Calculated properties

GAM run on CsCrSO₆ (P312), parallel (FM) spin order finished: maximum local spin moment = 1.469 Bohr magnetons
hybrid DFT (HSE06) run on Ni₃Ag₂CuSn₂ (Pm) finished: DOS within ~0.2 eV of EF = 0.330 states/eV per atom
DFT-LDA run on Co₂Ni₂Cu₃ (Imm2), at a pressure of 16 GPa finished: DOS within ~0.2 eV of EF = 1.083 states/eV per atom, spin polarization ratio near the Fermi energy = -65.97 %, maximum local spin moment = 1.455 Bohr magnetons
PET-OMat-S (machine-learned potential) run on MoCo₃Si₅ (P3m1) finished: cell volume per atom = 13 A^3/atom
hybrid DFT (HSE06) run on PbGe₂Si₅ (Pmm2) finished: theoretical direct band gap = 0.740 eV, median optical transition energy = 4.053 eV
MACE-MPA-0 (machine-learned potential) run on MoCoNiSi₆ (Imm2) finished: compression modulus = 165 GPa
DFT (PBEsol) run on Mg2SSe (C2/c) finished: cell volume per atom = 19 A^3/atom
MACE-MPA-0 (machine-learned potential) run on Al₄BN₄Sb (R3m) finished: softest optical mode frequency at q = 0 (negative if unstable) = 48.67 1/cm
PET-OMat-S (machine-learned potential) run on CoWAs₂ (P6₃/mmc) finished: G_VRH = 71.50 GPa, VRH-averaged elastic modulus E = 188.0 GPa, elastic stiffness coefficient c11 = 221.0 GPa, elastic stiffness coefficient c12 = 134.5 GPa, elastic stiffness coefficient c13 = 133.6 GPa, elastic stiffness coefficient c33 = 286.7 GPa
CHGNet 0.3.0 (machine-learned potential) run on FeCo₄Pd₈ (C2/m), at a pressure of 8 GPa finished: cell volume per atom = 13 A^3/atom
DFT (r2SCAN) run on Cs3Au2I (P4/mmm) finished: elastic stiffness coefficient c13 = 7.93 GPa, elastic stiffness coefficient c33 = 22.48 GPa, elastic stiffness coefficient c44 = 7.98 GPa, isotropic Poisson ratio (VRH) = 0.247, aggregate compressional wave velocity VP = 1.993 km s⁻¹, isotropic aggregate VS = 1.154 km s⁻¹
rev-vdW-DF2 run on MnS₂ (manganese disulfide) (P3̄m1), +2.4% (0001) biaxial strain finished: relative change in the (0001) interplanar spacing = -1.978 %
mBEEF run on Mn₂Ge (P6₃/mmc), [0001] axis strained uniaxially by -3% (remark: doubtful) finished: cell volume per atom = 13 A^3/atom
PET-MAD-S 1.6 (machine-learned potential) run on YAgSe₂ (C2/m) finished: cell volume per atom = 26 A^3/atom
DFT-LDA run on Cr₂NiGe (P4/mmm) finished: DOS within ~0.2 eV of EF = 0.839 states/eV per atom, Fermi-surface average of vF = 3.114 10⁵ m/s
BEEF-vdW run on HfSnTe₄ (P3̄m1), at a pressure of 2 GPa finished: cell volume per atom = 31 A^3/atom
SevenNet-l3i5 (machine-learned potential) run on ScTa₃ (Fm3̄m) finished: cell volume per atom = 19 A^3/atom
DFT (PBEsol) run on SnCd₃Se₄ (I4/mmm), lattice fixed to that of SnGe₃Se₄ finished: theoretical energy gap = 0.0 eV
hybrid DFT (HSE06) run on V₂GaGe (P6₃/mmc) finished: softest optical mode frequency at q = 0 (negative if unstable) = 107.9 1/cm
mBEEF run on KAsTe₃ (Immm) finished: DOS within ~0.2 eV of EF = 0.439 states/eV per atom
DFT (PBEsol) run on Zr₄Fe₂Pt₂SbAs₃ (C2), -1.5% (100) biaxial strain finished: hole effective mass mh* harmonically averaged over directions = 1.309 m_e, E_strained − E_unstrained = 6.910 meV/atom, ⟨σ∥⟩ (tension positive) = -4.061 GPa
r2SCAN+D3(BJ) run on C₂H₄N₂S₂ (P2₁/c), at a pressure of 4 GPa finished: a-axis length = 3.603 Å, D_calc = 1.958 g/cm3, mean NN distance = 1.179 Å, minimum distance from N to its nearest neighbors = 1.034 Å, longest N bond length in the first coordination shell = 1.034 Å, change in cell volume = -16.06 %
DFT (PBEsol) run on MnV₅B₈ (C2), -1% (100) biaxial strain finished: longest B bond length in the first coordination shell = 1.749 Å, relative change in the (100) interplanar spacing = 0.261 %
SevenNet-0 (machine-learned potential) run on KUF₆ (R3̄) (remark: without LO-TO splitting) finished: maximum zone-center phonon frequency (no LO-TO splitting) = 559 1/cm